First-principles data

r²SCAN+rVV10 shifted to the HSE06 gap predicts that TbBiCl6 (C2) has a refractive index at 589 nm normal to the ab plane of 1.92, a refractive index na at 589 nm of 1.98 and a refractive index nb at 589 nm of 1.99.

r²SCAN+rVV10 shifted to the HSE06 gap gives triclinic C15H9Br2NO3 (P-1, no. 2) a n(589 nm) at 39° from the b axis of 1.74, a refractive index for 589 nm light polarised at an angle of 51° to the a-axis of 2.02 and a principal index of refraction at λ = 589 nm with vibration direction 24° from c of 2.43.

r²SCAN shifted to the HSE06 gap predicts that monoclinic Ca3Al2As4 (C2/c, no. 15) has a principal index of refraction at λ = 589 nm with vibration direction 41° from c of 3.15, a refractive index for 589 nm light polarised at an angle of 40° to the a-axis of 3.33 and a refractive index nb at 589 nm of 3.40.

r²SCAN shifted to the HSE06 gap gives CeYO2Te (I4mm) a no(589 nm) of 2.49 and a refractive index along the c axis at 589 nm of 2.34.

r²SCAN+U shifted to the HSE06 gap gives orthorhombic NiF2 (Pbcn, no. 60) a refractive index na at 589 nm of 1.56, a refractive index nb at 589 nm of 1.57 and a refractive index along the c axis at 589 nm of 1.59. Measurements on NiF2 (P42/mnm) find a refractive index of 1.561 (at 589 nm, along c). Measurements on NiF2 (tetragonal, P42/mnm) find a refractive index of 1.526 (at 589 nm, in the basal plane).

r²SCAN+U+rVV10 shifted to the HSE06 gap gives trigonal Mg2VBr6 (P-31m, no. 162) a no(589 nm) of 1.90 and a refractive index along the c axis at 589 nm of 1.86.

r²SCAN+rVV10 shifted to the HSE06 gap gives rhombohedral Cs3K2AgBi2 (R-3m, no. 166) a no(589 nm) of 3.49 and a refractive index along the c axis at 589 nm of 4.56.

r²SCAN shifted to the HSE06 gap gives Ag2BiO3 (Pnn2) a refractive index na at 589 nm of 2.99, a refractive index nb at 589 nm of 2.70 and a refractive index along the c axis at 589 nm of 3.44.